DFT results

Within DFT-PBE, Ge2 Ir3 La1 (P6/mmm) is found to have a DOS within ~0.4 eV of EF of 0.333 states/eV per atom. ordered GaSb0.25As0.75 (P-43m) was studied in PET-OMat-S (machine-learned potential), where its B0 equals 54 GPa.